c-boron arsenide, Na at the B position (NaB), charge -2, Na relaxed off the site, like an interstitial beside a vacancy, no free-carrier scattering, 1e20 defects/cm³ by r2SCAN + T-matrix and Boltzmann transport (remark: this method missed its lab check on dopants that give free carriers) -> reduction of the lattice thermal conductivity at 300 K 93 %, added thermal resistivity at 300 K 9.7 m K/kW
3C-SiC (space group F-43m), interstitial Pt, charge +2, no free-carrier scattering, 1e20 defects/cm³ by PBEsol (partly with r2SCAN force constants) + T-matrix and Boltzmann transport (remark: the same calculation in r2SCAN missed its lab check on dopants that give free carriers; the defect's scattering is probably a little low; may not be converged in the phonon mesh; from a small supercell, whose images affect the defect strongly) -> reduction of the lattice thermal conductivity at 300 K 75 %, added thermal resistivity at 300 K 6.3 m K/kW
zinc telluride, C at the Zn position (CZn), neutral, 1e20 defects/cm³ by r2SCAN + T-matrix and Boltzmann transport (remark: this method missed its lab check) -> reduction of the lattice thermal conductivity at 300 K 43 %, added thermal resistivity at 300 K 42 m K/kW
gallium antimonide, Mn at the Ga position (MnGa), charge -1, 5 unpaired electrons, no free-carrier scattering, 1e20 defects/cm³ by PBEsol (partly with r2SCAN force constants) + T-matrix and Boltzmann transport (remark: the same calculation in r2SCAN missed its lab check on dopants that give free carriers; the defect's scattering is probably a little low; leaves out scattering by the defect's spin or reorientation; the host's gap nearly or wholly closes in this functional) -> reduction of the lattice thermal conductivity at 300 K 43 %, added thermal resistivity at 300 K 25 m K/kW
aluminum nitride, Ti at the Al position (TiAl), neutral, 1 unpaired electron, 1e20 defects/cm³, averaged over directions by HSE06 (partly with r2SCAN force constants) + T-matrix and Boltzmann transport (remark: the same calculation in r2SCAN missed its lab check; leaves out scattering by the defect's spin or reorientation) -> reduction of the lattice thermal conductivity at 300 K 52 %, added thermal resistivity at 300 K 3.2 m K/kW